First-principles data

AgZn₂AlS₄ (No. 31) (carriers: holes, per-atom: 0.1) was studied in r2SCAN, where its superconducting critical temperature Tc at a hole concentration of 0.1 per atom in r2SCAN equals 1.2 K, its anisotropic Tc at a doping of 0.1 holes per atom (r2SCAN) equals 1.4 K, its r2SCAN electron-phonon coupling constant λ at a doping of 0.1 holes per atom equals 0.51 and its Allen–Dynes log-average phonon frequency (0.1 holes/atom, r2SCAN) equals 10.1 meV.

Within r2SCAN, Mg₄GeTe₅ (No. 166) (carriers: holes, per-atom: 0.1) is found to have a superconducting critical temperature Tc at a hole concentration of 0.1 per atom in r2SCAN of 0.4 K, an anisotropic Tc at a doping of 0.1 holes per atom (r2SCAN) of 0.5 K, a r2SCAN electron-phonon coupling constant λ at a doping of 0.1 holes per atom of 0.41 and an Allen–Dynes log-average phonon frequency (0.1 holes/atom, r2SCAN) of 10.0 meV.

Within r2SCAN, Y₂AgInTe₄ (No. 160) (carriers: holes, per-atom: 0.1) is found to have a superconducting critical temperature Tc at a hole concentration of 0.1 per atom in r2SCAN of 0.5 K, an anisotropic Tc at a doping of 0.1 holes per atom (r2SCAN) of 0.5 K, a r2SCAN electron-phonon coupling constant λ at a doping of 0.1 holes per atom of 0.45 and an Allen–Dynes log-average phonon frequency (0.1 holes/atom, r2SCAN) of 7.0 meV.

B₃AsSe₂ (No. 160) (carriers: holes, per-atom: 0.1) was studied in r2SCAN, where its superconducting critical temperature Tc at a hole concentration of 0.1 per atom in r2SCAN equals 4.3 K, its anisotropic Tc at a doping of 0.1 holes per atom (r2SCAN) equals 4.7 K, its r2SCAN electron-phonon coupling constant λ at a doping of 0.1 holes per atom equals 0.50 and its Allen–Dynes log-average phonon frequency (0.1 holes/atom, r2SCAN) equals 37.6 meV.

Within r2SCAN, MgZnGe₂P₄ (No. 82) (carriers: holes, per-atom: 0.1) is found to have a superconducting critical temperature Tc at a hole concentration of 0.1 per atom in r2SCAN of 2.8 K, an anisotropic Tc at a doping of 0.1 holes per atom (r2SCAN) of 3.2 K, a r2SCAN electron-phonon coupling constant λ at a doping of 0.1 holes per atom of 0.54 and an Allen–Dynes log-average phonon frequency (0.1 holes/atom, r2SCAN) of 17.8 meV.

cinnabar-type mercury selenide (carriers: holes, per-atom: 0.1) was studied in r2SCAN, where its superconducting critical temperature Tc at a hole concentration of 0.1 per atom in r2SCAN equals 0.2 K, its anisotropic Tc at a doping of 0.1 holes per atom (r2SCAN) equals 0.2 K, its r2SCAN electron-phonon coupling constant λ at a doping of 0.1 holes per atom equals 0.41 and its Allen–Dynes log-average phonon frequency (0.1 holes/atom, r2SCAN) equals 4.1 meV.